Calculated properties

Q: What does SevenNet-l3i5+D3(BJ) (machine-learned potential) give for ordered Sn0.5Ge0.125Si0.375 (Pmm2, #25)?
A: The isotropic shear modulus μ (Hill approximation) is 22.42 GPa, the E_VRH is 60.02 GPa, the Voigt-Reuss-Hill Poisson ratio ν_VRH is 0.339 and the Vickers hardness (empirical model) is 3.385 GPa.

Task: estimate the PBE+D3(BJ) result for the P(Ga) (q = 0) defect (next to 3 As and 1 P) in Ga3P2As (P3m1, #156) (24-atom simulation cell, with respect to the elemental phases) (remark: doubtful: it includes the strain energy of another functional's geometry).
Answer: formation energy E_f 2.33 eV

Q: What does DFT (LDA) give for the As(Mn) (q = 0) defect in Mn2SrAs2 (P-3m1, #164) (-1.6% biaxial strain in the (0001) plane of the ordered structure, 30-atom supercell, referenced to the pure elements) (remark: doubtful: it includes the strain energy of another functional's geometry)?
A: The formation energy E_f is 0.37 eV.

Task: estimate the DFT (PBE) result for Zn6CdO7 (C2/m, #12).
Answer: cell length a 10.29 Å, unit-cell edge length b 3.097 Å, c-axis lattice parameter 9.413 Å and lattice angle β of the conventional cell 95.69 deg

Q: What does DFT (PBE) give for ordered Hf0.5Zr0.5O2 (Pmmn, #59)?
A: The volume per atom is 11.4 Å³/atom.

Task: estimate the PBE0@PBE result for Si2CN4(100) (Aea2, #41) (13.8 Å thick film).
Answer: calculated min. direct gap 5.891 eV

Task: estimate the DFT (PBE) result for AlYN2(11-20) (R3m, #160) (5.1 Å thick film).
Answer: IP 3.54 eV

Q: What does hybrid DFT (HSE06) give for the Va(Mo) (q = 0) defect in a sheet of molybdenum disulfide (36-atom simulation cell)?
A: The CBM depth below vacuum is 5.45 eV.

Task: estimate the DFT (PBEsol) result for SnSi2Ge3(010) (Cm, #8) (hydrogen-terminated film, 6.1 Å thick).
Answer: IP 4.65 eV

Task: estimate the PBE+D3(BJ) result for Ti2Sn3S10 (C2/m).
Answer: volume per atom 20.9 Å³/atom

Q: What does PBE+D3(BJ) give for a two-dimensional (2D) nanosheet of ordered GaTe0.5Se0.5 (Cm, #8) (layer count 2)?
A: The mean nearest-neighbour distance is 2.517 Å and the vertical distance between the top and bottom atoms is 9.091 Å.

Task: estimate the DFT (LDA) result for Fe2Mn2NbTi (Cmc2_1, #36).
Answer: D(E) averaged from about 0.4 eV below to about 0.4 eV above E_F 1.396 states/eV per atom and mixing enthalpy with respect to P63mc TiNbFe4 and P63mc TiNbMn4 -0.371 meV per atom